$\mathrm{C_{O}}$ (1-fold site) in tetragonal lead titanium oxide (P4mm, tetragonal) (1 in 18) was studied in OFR2 (remark: doubtful: it includes the strain energy of another functional's geometry), where its substitution energy equals 7.68 eV.
The (110) surface of PuTe (Fm-3m) (4.3 Å film) was studied in MACE-MPA-0 (machine-learned potential), where its surface formation energy equals 0.69 J m⁻².
$\mathrm{Pd_{i}}^{0}$ in Pd$_{5}$HgSe (P4/mmm, tetragonal) (28-atom cell, from the pure elements) was studied in SevenNet-0 (machine-learned potential), where its formation energy equals 0.70 eV.
Zr2MoB6 (P6/mmm) was studied in MGGAC, where its mean density of states in a window of roughly ±0.4 eV centred on E$_{F}$ equals 0.336 states/eV per atom.